Calculated properties

PBEsol on HSE06 geometries predicts that Ge-site Hg (Hg$_{\mathrm{Ge}}$) in tetragonal GeO$_2$ (charge 0, spin 1, about D2h symmetry, nucleus: O with 3 Ge at 1.87 to 1.89 Å, 4.37 Å from the atom with the most spin, mean of 2 alike) has an isotropic ¹⁷O hyperfine constant A$_{iso}$ of -7.77 MHz, a ¹⁷O anisotropic hfi parameter (A∥ − a)/2 of -2.78 MHz, a ¹⁷O nuclear quadrupole coupling e²Qq/h of 7.83 MHz and a net spin within the atom's Voronoi cell of 0.032 electrons.
HSE gives Zr-site Sr (Sr$_{\mathrm{Zr}}$) in m-ZrO$_2$ (spin state with total moment 0 μB for defect charge 0 and 1 μB for defect charge -1, metastable form of the defect at charge -1) (remark: one charge is never the lowest (negative U); the carrier changes its orbital on the way; one vibration describes it poorly; the host also self-traps holes; such barriers missed their lab check, and real ones can be far lower) a classical hole-capture energy barrier from the crossing of the configuration-coordinate curves, initial charge -1 of 0.89 eV.
r2SCAN+rVV10//rev-vdW-DF2 predicts that the reaction cyclo[CCHCHCHCH]* → CHCHCHCHC* on Si/Ti-terminated C54-TiSi2(131) (axes a < b < c) (remark: the same calculation in rev-vdW-DF2 missed its lab check) has an activation energy (E$_a$) relative to the adsorbed reactant state of 1.78 eV.
rev-vdW-DF2 predicts that an ordered monolayer of the carboxylic acid C12H24O2 (R-COOH → RCOO* + H*, R = undecyl, H* on a surface anion) on bare AlN(10-10) (3.24 molecules per nm², 1 per cell) (remark: not checked against measurements) has an energy of reaction per attached molecule starting from the unfunctionalised substrate and the gas (negative if downhill) of -5.34 eV and a SAM formation energy per area vs the unfunctionalized surface and gas-phase precursor (favorable when negative) of -17.3 eV/nm².
r²SCAN predicts that a complex of one oxygen vacancy and 2 hydrogen atoms near the interface of HfO$_2$ on Si(001) (2.7 Å from the upper (001) face of Si, interface 1, into amorphous HfO$_2$) (remark: one site in one model; the same calculation in HSE06 missed its lab check) has a defect level (+2/0) above E$_V$ of silicon of 0.63 eV.
r2SCAN + one-dimensional multiphonon theory with HSE06 coupling gives a complex of Ga-site Ca and a vacancy on the Ga sublattice (Ca$_{\mathrm{Ga}}$–V$_{\mathrm{Ga}}$) in monoclinic Ga$_2$O$_3$ (Ga sites with 4 O ligands, mean bond length 1.84 Å, and 6 O ligands, mean bond length 2.00 Å, net spin moment 1 μB when the charge is -1 and 0 μB when it is -2) (remark: one charge is never the lowest (negative U); the carrier changes its orbital on the way; the host also self-traps holes; from an extrapolated curve; near or past the s-wave limit, so it only shows fast capture; such values missed their lab check badly, and real capture can be far faster) a direct multiphonon-emission cross section for valence-band hole capture at 300 K, q = -2 of 1.4e-12 cm².
PBEsol ΔSCF on r2SCAN geometries gives a complex of a substitutional Be atom and a substitutional Sn atom (Be$_{\mathrm{C}}$–Sn$_{\mathrm{C}}$) in diamond (C) (charge 0, atom: Sn with 6 C at 1.96 to 2.30 Å and 1 Be at 2.06 Å, part of the defect) (remark: such values missed their lab check, which had only other elements; one k-point can split like atoms by about 0.3 eV) a Sn 3d core-level shift with respect to Sn_C in the 0 charge state of 0.25 eV.
DD-PBE0 on HSE06 geometries predicts that a complex of Ga-site Sn and F at an interstitial site (Sn$_{\mathrm{Ga}}$–F$_{\mathrm{i}}$) in wurtzite GaN (charge +1, spin 1/2, about C1 symmetry, nucleus: Ga with 4 N at 1.92 to 1.97 Å, 1.94 Å from the atom with the most spin) (remark: the isotropic part lacks core polarization) has a ⁶⁹Ga isotropic hyperfine coupling of -71.9 MHz and a ⁶⁹Ga anisotropic hyperfine parameter b (A∥ = a + 2b) of -1.74 MHz.